Computed values

Ti on Hf's site next to interstitial O in HfO2 (space group Pca21) (charge -1, spin 1/2, about C1 symmetry) was studied in PBEsol on HSE06 geometries (remark: this charge is never the stable one; the electron may be partly the host's own), where its spin population summed over all Hf atoms equals 0.01 electrons, its spin population summed over all O atoms equals 1.01 electrons and its spin population summed over all Ti atoms equals -0.01 electrons.